Calculated properties

According to DFT (PBEsol), MnPt3Ni4 [P4/mmm] (under biaxial strain of -1% in the (001) plane) (remark: not the ground state) has an average volume per atom of 12.5 Å³ per atom.

According to vdW-DF-cx, ordered Hg0.4Zn0.6Se0.6Te0.4 [R3m] has an average volume per atom of 28.5 Å³ per atom.

At the MEAM (force field) level, Mn2Fe3Co5 [P4/mmm] (at 3 GPa) shows an average volume per atom of 11.3 Å³ per atom.

At the MACE-MPA-0 (machine-learned potential) level, SnSi3O8 [Immm] (-0.75% uniaxial strain along [100]) shows an average volume per atom of 9.2 Å³ per atom.

At the PET-OMAD-S (machine-learned potential) level, spinel zinc gallate shows an average volume per atom of 10.4 Å³ per atom.

At the DFT (PBEsol) level, Ti2Co [Fd-3m] shows an average volume per atom of 14.1 Å³ per atom.

According to DFT (PBEsol), Pb3ZnTe4 [P-43m] has an average volume per atom of 41.0 Å³ per atom.

According to DFT (PBEsol), TaWMo2C4 [P3m1] (under biaxial strain of -1% in the (0001) plane) has an average volume per atom of 10.3 Å³ per atom.